Simulation summary

reaction Al(acac)(CH3)* → Al(CH3)* + acac* on Cu(111), acac: acetylacetonate by RPBE//rev-vdW-DF2 (remark: this method puts whole depositions too far uphill) => reaction energy (each species adsorbed separately) 2.02 eV
bare Ru(0001), reaction Ru(EtCp)(NC4H4) → C11H12NRu* + H* (by C-H scission; Ru(EtCp)(NC4H4) = (ethylcyclopentadienyl)(pyrrolyl)ruthenium) at a full inhibitor layer of butanethiol (bound by BuSH → C4H9S* + ½ H2; 5.7 per nm²), less one molecule per cell,, 1.57 nm² cell by r2SCAN+rVV10 (remark: not checked against measurements) => reaction energy (from the separated reactants to the adsorbed products) -0.35 eV
elementary step Co(CH$_{2}$CHCH$_{2}$)(CO)$_{2}$* → Co(CO)$_{2}$* + CH$_{2}$CHCH$_{2}$* on CoSi(100) with mixed Co/Si termination by optB88-vdW//rev-vdW-DF2 (remark: this method puts whole depositions too far uphill) => reaction energy (each species adsorbed separately) -0.36 eV
amorphous HfO2 with 6.7 OH per nm², reaction O-H* + MoCl5 → O-MoCl4* + HCl at a full inhibitor layer of butylphosphonic acid (bound by BuPO3H2 + OH* → PC4H10O3* + H2O; 3.3 per nm²), 1.19 nm² cell by rev-vdW-DF2//r2SCAN+rVV10 (remark: not checked against measurements; one patch of a glass that a learned potential made; the separated products may be too high) => reaction energy (from the separated reactants to the separated products) -0.62 eV
Al(CH$_{3}$)$_{3}$* + TaBr$_{5}$* → Al(CH$_{3}$)$_{3}$Br* + TaBr$_{4}$* on Al$_{3}$Ta(110) (Al termination) by RPBE//rev-vdW-DF2 (remark: this method puts whole depositions too far uphill) => reaction energy (each species adsorbed separately) -0.97 eV
Mo(CO)_ads → Mo_ads + CO_ads on molybdenum (110) by r2SCAN+rVV10//rev-vdW-DF2 (remark: this method puts whole depositions too far uphill) => reaction energy (each species adsorbed separately) 0.17 eV
the reaction SiH2CH3* → SiHCH3* + H* on Si-terminated CoSi2(111) by r2SCAN+rVV10//rev-vdW-DF2 (remark: not checked against measurements) => reaction energy (each species adsorbed separately) -0.60 eV
Si(001)-(2×1) with H on the surrounding sites and one subsurface Ga atom right under the reaction site, reaction Ge2H6(g) → GeH3* + GeH3* (dissociative adsorption) at the two atoms of one dimer (bare Si and bare Si), lateral cell area of 2.36 nm² by rev-vdW-DF2//r2SCAN+rVV10 (remark: not checked against measurements; other bonds change too; the product isn't quite the equation's) => reaction energy (from the separated reactants to the product) -0.82 eV
adsorbate-free Al(111), reaction MoO2Cl2 → MoO2Cl* + Cl* (dissociative adsorption), lateral cell area of 1.10 nm² by rev-vdW-DF2//r2SCAN+rVV10 (remark: not checked against measurements; a structure isn't fully relaxed) => reaction energy (from the separated reactants to the product) -2.16 eV
surface decomposition of CH$_{3}$* to CH$_{2}$* + H* on the Al termination of RuAl(100) by optB88-vdW//rev-vdW-DF2 (remark: not checked against measurements) => reaction energy (each species adsorbed separately) 0.70 eV
Al(CH$_{3}$CH(CH$_{3}$)O)I* → AlI* + CH$_{3}$CH(CH$_{3}$)O* on the Al-terminated γ-TiAl(110) surface by RPBE//rev-vdW-DF2 (remark: this method puts whole depositions too far uphill) => reaction energy (each species adsorbed separately) 0.34 eV
reaction Al(CH3CH(CH2)CH3)(CH2CHCH2)* → Al(CH3CH(CH2)CH3)* + CH2CHCH2* on Al/Rh-terminated RhAl(110) by rev-vdW-DF2 (remark: this method puts whole depositions too far uphill) => reaction energy (each species adsorbed separately) -0.42 eV
organosilicate glass (SiCOH) in porous form (methyl:Si = 2:3, cell formula Si$_{27}$C$_{18}$O$_{45}$H$_{54}$), reaction Si-CH3 + H2O → Si-OH + CH4 of one molecule with one Si-CH3 bond, a single typical 1.84 Å bond between the attacked Si (bound to 3 O, 1 C) and the leaving C (bound to 3 H, 1 Si, angles to the bond 111°, 111°, 112°) by r2SCAN on r2SCAN+rVV10 geometries (remark: the same calculation in r2SCAN+rVV10 missed its lab check on reaction energies; the glass is a bond-switching model) => reaction energy (from the free gas and the empty glass, with the by-product removed to the gas, negative if favourable) -1.25 eV
TiCl$_{3}$* dissociation into TiCl$_{2}$* and Cl* on the Si-terminated C49-TiSi$_{2}$(021) surface (a < c < b) by r2SCAN+rVV10//rev-vdW-DF2 (remark: this method puts whole depositions too far uphill; the surface itself rearranges) => reaction energy (each species adsorbed separately) -0.18 eV
TiN(111) terminated by a full O overlayer where the next N plane would sit, with one H per three O, reaction O-H* + Ru(EtCp)2 → O-Ru(EtCp)* + EtCpH (Ru(EtCp)2 = bis(ethylcyclopentadienyl)ruthenium) at a full inhibitor layer of trimethoxy(propyl)silane (bound by Si(nPr)(OMe)3 + H* → SiC5H13O2* + CH4O; 1.8 per nm²), slab cell with a surface area of 1.62 nm² by r2SCAN+rVV10 (remark: not checked against measurements) => reaction energy (from the separated reactants to the separated products) 1.73 eV
hydroxylated (010) surface of β-Ga$_{2}$O$_{3}$ with terminal and bridging OH densities of 5.8 and 5.8 nm⁻², respectively, reaction O-H* + InMe2(dmp) → O-InMe(dmp)* + CH4 (first ligand exchange; dmp = 3-dimethylaminopropyl), lateral cell area of 1.37 nm² by HSE06-D3(BJ)//r2SCAN+rVV10 (remark: not checked against measurements; other bonds change too) => reaction energy (from the separated reactants to the separated products) -1.63 eV, reaction energy (from the separated reactants to the adsorbed products, before desorption) -1.85 eV, desorption energy of the gaseous product 0.22 eV
SiH$_{2}$Cl$_{2}$(ads) → SiHCl$_{2}$(ads) + H(ads) on HfSi(210) (Si termination, b < c < a setting) by optB88-vdW//rev-vdW-DF2 (remark: not checked against measurements) => reaction energy (each species adsorbed separately) -0.20 eV
surface reaction SiH$_{4}$(ads) + Cl(ads) → SiH$_{3}$(ads) + HCl(ads) on Rh(111) bearing 4.0 preadsorbed Cl per nm², lateral cell area: 1.01 nm² by rev-vdW-DF2 (remark: not checked against measurements; an adsorbed state may be short-lived; it may split as it lands) => reaction energy (each species adsorbed separately) -0.78 eV
reaction SiCH3* → CH3* + Si* on Si-terminated IrSi(011) (axes b < a < c) by optB88-vdW//rev-vdW-DF2 (remark: not checked against measurements) => reaction energy (each species adsorbed separately) -0.09 eV
SiH$_{3}$SiHSiH$_{3}$* dissociation to SiH$_{3}$SiH* + SiH$_{3}$* on Si-terminated MoSi$_{2}$(112) (tetragonal phase) by r2SCAN+rVV10//rev-vdW-DF2 (remark: not checked against measurements) => reaction energy (each species adsorbed separately) -0.60 eV
hydrogen-passivated germanium (001) surface with 2×1 periodicity, reaction H* + H* → H2(g) (recombinative desorption) at neighbouring atoms of two dimers in one row (Ge-H and Ge-H), lateral cell area of 2.56 nm² by r2SCAN+rVV10 (remark: not checked against measurements) => reaction energy (to the separated products) 1.65 eV, reaction energy (to the adsorbed products, before desorption) 1.60 eV, desorption energy of the gaseous product 0.05 eV
bond-breaking step that turns adsorbed PF$_{3}$ into adsorbed PF$_{2}$ plus fluorine adatom on Al/Ir-terminated IrAl(110) by r2SCAN+rVV10//rev-vdW-DF2 (remark: not checked against measurements) => reaction energy (each species adsorbed separately) 0.01 eV
SiCl$_{2}$CH$_{3}$ dissociation into CH$_{3}$ and SiCl$_{2}$ on the Si-terminated (011) surface of MnP-type RhSi (lattice axes b < a < c) by RPBE//rev-vdW-DF2 (remark: not checked against measurements) => reaction energy (each species adsorbed separately) -0.50 eV
bare W(110), reaction MoCp2H2 → C10H11Mo* + H* (by C-H scission; MoCp2H2 = bis(cyclopentadienyl)dihydridomolybdenum) at a full inhibitor layer of (dimethylamino)trimethylsilane (bound by SiMe3(NMe2) → SiC5H14N* + ½ H2; 2.0 per nm²), 1.48 nm² cell by rev-vdW-DF2//r2SCAN+rVV10 (remark: not checked against measurements; other bonds change too; the inhibitors move aside, over an unknown barrier) => reaction energy (from the separated reactants to the adsorbed products) -2.68 eV
surface decomposition of TiCl$_{4}$* to TiCl$_{3}$* + Cl* on the Al termination of Al$_{3}$Ti(110) by RPBE//rev-vdW-DF2 (remark: this method puts whole depositions too far uphill) => reaction energy (each species adsorbed separately) 0.24 eV
amorphous TiO$_{2}$ film surface with an areal OH density of 4.1/nm², reaction [C5H5N]H* + Hf(NMe2)4 → [C5H5N]Hf(NMe2)3* + HNMe2 (Hf(NMe2)4 = tetrakis(dimethylamido)hafnium) at a full inhibitor layer of pyridine (bound by pyridine + H* → C5H6N*; 1.4 per nm²), less one molecule per cell,, slab cell with a surface area of 1.46 nm² by rev-vdW-DF2//r2SCAN+rVV10 (remark: not checked against measurements; a product has no bond to the surface, and might desorb; one patch of a glass that a learned potential made) => reaction energy (from the separated reactants to the adsorbed products) -1.37 eV, reaction energy (from the separated reactants to the separated products) -0.45 eV
amorphous InGaZnO$_{4}$ film surface with an areal OH density of 6.9/nm², reaction O-[C3H9Si]* + MoO2Cl2 → O-MoO2Cl* + [C3H9Si]Cl at a full inhibitor layer of (dimethylamino)trimethylsilane (bound by SiMe3(NMe2) + H* → SiC3H9* + C2H7N; 3.4 per nm²), less one molecule per cell,, slab cell with a surface area of 1.16 nm² by HSE06-D3(BJ)//r2SCAN+rVV10 (remark: not checked against measurements; one patch of a glass that a learned potential made; other bonds change too; the slab has a lower form) => reaction energy (from the separated reactants to the adsorbed products) -1.02 eV, reaction energy (from the separated reactants to the separated products) -0.50 eV
surface decomposition of SiFI$_{2}$* to SiFI* + I* on the Si termination of NbSi$_{2}$(10-12) by optB88-vdW//rev-vdW-DF2 (remark: not checked against measurements) => reaction energy (each species adsorbed separately) -0.37 eV
the reaction Hf(N(CH3)2)2(NH2)* → Hf(N(CH3)2)2(NH)* + H* on Hf/N-terminated HfN(100) by optB88-vdW//rev-vdW-DF2 (remark: this method puts whole depositions too far uphill; the program warned about an electronic state) => reaction energy (each species adsorbed separately) -0.71 eV
surface step cyclo[CH(SiI$_{3}$)CHCHCHCH]* → (Cp)* + SiI$_{3}$* on the Ru/Si-terminated CsCl-type RuSi(110) surface by rev-vdW-DF2 (remark: not checked against measurements) => reaction energy (each species adsorbed separately) -1.56 eV
SiOCH model surface of methylated a-SiO$_{2}$ (2.8 Si-CH$_{3}$/nm², 1.4 OH/nm²), reaction [C4H9O3P]H* + MoO2Cl2 → [C4H9O3P]MoO2Cl* + HCl at a full inhibitor layer of butylphosphonic acid (bound by BuPO3H2 + OH* → PC4H10O3* + H2O; 0.7 per nm²), slab cell with a surface area of 1.45 nm² by r2SCAN+rVV10 (remark: not checked against measurements; one patch of a glass that a learned potential made; the slab may have a lower form) => reaction energy (from the separated reactants to the separated products) -0.11 eV
the reaction SiHF* → SiF* + H* on Si-terminated PtSi(011) (axes b < a < c) by r2SCAN+rVV10//rev-vdW-DF2 (remark: not checked against measurements) => reaction energy (each species adsorbed separately) -0.54 eV